## zinc-blende InP (space group F-43m), Al on In's site, neutral
PBEsol results
Al–P distance to the 4 nearest P neighbors: 2.41 Å
Al–P bond-stretching force constant (4 nearest P neighbours): 5.2 eV/Å²

## zinc-blende GaP (space group F-43m), Al on Ga's site, neutral
HSE06 results
Al–P distance to the 4 nearest P neighbors: 2.36 Å
Al–P bond-stretching force constant (4 nearest P neighbours): 6.8 eV/Å²